DFT results

* Y4N3 (R-3m), (11-20) surface, 8.6 Å film: MACE-MPA-0 (machine-learned potential) surface formation energy 1.5 J m⁻²
* tetragonal ZnPdTi2(100) surface (I4/mmm, tetragonal), 7.7 Å film: r2SCAN meta-GGA surface formation energy 1.7 J m⁻²
* DyCo2Ge2 (I4/mmm), (100) surface, 3.9 Å film: PET-OMat-S (machine-learned potential) surface formation energy 1.5 J m⁻²
* monoclinic WSb2S(010) surface (C2/m, monoclinic), 7.9 Å film: HSE06 hybrid DFT (remark: doubtful: it includes the strain energy of another functional's geometry) surface formation energy 1.0 J m⁻²
* ZrCo2Al (Fm-3m), (110) surface, 6.4 Å film: HSE12s (remark: doubtful: it includes the strain energy of another functional's geometry) surface formation energy 2.0 J m⁻²
* tetragonal Al2AgTi(110) surface (P4mm, tetragonal), 10.5 Å film: PET-OMat-S (machine-learned potential) surface formation energy 1.1 J m⁻²
* tetragonal PdSc2Si2(100) surface (P4/mbm, tetragonal), 9.5 Å film: PET-OMAD-S (machine-learned potential) surface formation energy 1.7 J m⁻²
* orthorhombic SnTa2Se4(100) surface (Imm2, orthorhombic), 8.5 Å film: TM (remark: doubtful: it includes the strain energy of another functional's geometry) surface formation energy 1.0 J m⁻²
* monoclinic Sn2AgNi3Sb(010) surface (Cm, monoclinic), 6.2 Å film: GAM (remark: doubtful: it includes the strain energy of another functional's geometry) surface formation energy 0.7 J m⁻²
* Nb5Mo4Ru (P4/mmm), (110) surface, 4.5 Å film: SevenNet-l3i5 (machine-learned potential) surface formation energy 2.1 J m⁻²
* tetragonal GaZn2Y3(110) surface (P4/mmm, tetragonal), 5.0 Å film: PET-OMAD-S (machine-learned potential) surface formation energy 1.1 J m⁻²
* tetragonal Sn3RuY(100) surface (I4mm, tetragonal), 9.3 Å film: HSE06 hybrid DFT (remark: doubtful: it includes the strain energy of another functional's geometry) surface formation energy 0.8 J m⁻²